Zn$_{6}$S$_{3}$SeTe$_{2}$ (P3m1, no. 156) by PW91 → electron effective mass m* 0.13 m_e
β-LiAsSe$_{2}$ by PBE (remark: doubtful) → electron effective mass m* 0.31 m_e
zinc-blende BeS (F-43m), -3% uniaxial strain along [001] by PBEsol+D3(BJ)-ATM → electron effective mass m* 0.36 m_e
Sn2SiGeO8 (Immm), -2.25% biaxial strain in the (001) plane by GLLB-SC → electron effective mass m* 0.31 m_e
Sc$_{3}$GaO$_{6}$ (R3, no. 146), under biaxial strain of +2% in the (0001) plane by r2SCAN → electron effective mass m* 2.04 m_e
Al$_{2}$Ga$_{2}$GeO$_{8}$ (Cm, no. 8) by PBE → electron effective mass m* 0.33 m_e
cuprite (Cu$_{2}$O), under biaxial strain of +2.4% in the (110) plane, other dimensions fixed by PBEsol → electron effective mass m* 0.93 m_e [lab value: unstrained Cu2O (cuprite, Pn-3m): electron mass = 0.99 m_e (polaron mass, before polaron correction)]
PbGeSi4N8 (I-4) by GFN1-xTB (tight binding) → electron effective mass m* 0.85 m_e
ordered Sc$_{0.75}$In$_{0.25}$N (Cmmm, no. 65), -1% [001] uniaxial strain by LDA → electron effective mass m* 0.28 m_e
rock-salt CaSe (Fm-3m) by PBEsol → electron effective mass m* 0.39 m_e
In$_{2}$CdSe$_{4}$ (P-42m, no. 111), under biaxial strain of +1% in the (001) plane, other dimensions fixed by LDA → electron effective mass m* 0.10 m_e [lab value: unstrained In2CdSe4 (α, P-42m): electron mass = 0.15 m_e (300 K, thermoelectric power)]
Na$_{3}$AsSe$_{4}$ (P-42$_{1}$c, no. 114) by PBEsol → electron effective mass m* 0.44 m_e